MnPb4Se4Te (I-4) by GGA-PBEsol → largest spin moment on one atom 4.130 μB
C6H8Cl6Cu2N4 (P-1), -1.6% biaxial strain in the (001) plane by HSE06+D3(BJ) (remark: not the ground state) → largest spin moment on one atom 0.639 μB
manganese tantalum niobium oxide Mn4TaNbO9 (P3c1) by HSE → largest spin moment on one atom 4.576 μB
manganese nickel nitride Mn7NiN2 (P4/mmm), on the lattice of Mn7PdN2 by HSE (remark: doubtful) → largest spin moment on one atom 3.931 μB